Simulation summary

With vdW-DF-cx, we obtain for Sc3Ir2Hg3 (P-62m) a ΔEf of -0.64 eV atom⁻¹. With GGA-PBEsol, we obtain for SrInAlS4 (P4/nbm) a lowest ω_opt(Γ) (< 0 if imaginary) of 58.23 cm-1. With HSE, we obtain for GaScRbF7 (No. 38) (-2.4% uniaxial strain along [001]) a lattice parameter a of 4.000 Å, a b-axis lattice constant of 6.415 Å, a c lattice constant of 10.50 Å, a mass density of 4.106 g cm⁻³, a nearest-neighbor distance averaged over all atoms of 2.078 Å and a shortest Rb nearest-neighbour distance of 2.797 Å. With r²SCAN, we obtain for Pb2Pd2U (No. 139) a cell volume per atom of 24.2 Å^3/atom. Calculations on Ni2Ru3Mo5 (No. 8) (at 2.5 GPa) with GGA-PBEsol yield a cell volume per atom of 13.7 Å^3/atom. Calculations on SnCd4S5 (No. 139) with MACE-MPA-0 (machine-learned potential) yield a K0 of 64 GPa. Calculations on NbTaLa2O8 (No. 5) with DFT-LDA (remark: doubtful) yield a hole effective mass (harmonic mean over directions) of 1.928 m_0. Calculations on SnHf2O (No. 9) with GGA-PBEsol (remark: doubtful: it relaxed to a cell whose proportions differ from the given one's by over 8%) yield a K0 of 136 GPa. Calculations on MnFe2Si (Fm-3m) with GGA-PBEsol yield a DOS within ~0.4 eV of EF of 0.819 states/eV per atom, a near-EF spin polarization of 84.17 % and a largest atomic spin magnetic moment of 2.427 μ_B. With WC, we obtain for BeZnTe2 (P-4m2) (-1.5% biaxial strain in the (001) plane) a calculated bandgap energy of 1.46 eV. With PET-OMat-S+D3(BJ) (machine-learned potential), we obtain for Ga2TeSe (No. 186) (+1.6% biaxial strain in the (0001) plane, other dimensions held) (remark: without LO-TO splitting) a maximum zone-center phonon frequency (no LO-TO splitting) of 280 cm-1. With r²SCAN, we obtain for CdAuY2 (No. 225) a cell volume per atom of 24.4 Å^3/atom. With GW (G₀W₀@HSE06), we obtain for vacancy-ordered double perovskite rubidium chloroplatinate (+0.5% biaxial strain in the (001) plane) a calculated min. direct gap of 4.812 eV. With r2SCAN+D3(BJ), we obtain for W3NbSe7Te (No. 156) a mass density of 8.546 g cm⁻³, a nearest-neighbor distance averaged over all atoms of 2.562 Å, a lattice parameter a of 3.356 Å, a c lattice constant of 26.39 Å and a ⟨dNN⟩ (Nb site, 6-fold coordination) of 2.663 Å. With HSE06+D3(BJ), we obtain for CH7P7O4 (No. 7) (at 4.5 GPa) a calculated bandgap energy of 1.75 eV. Calculations on AlGa2InP4 (No. 111) with GGA-PBEsol yield a Debye temperature from elastic wave velocities of 400.7 K.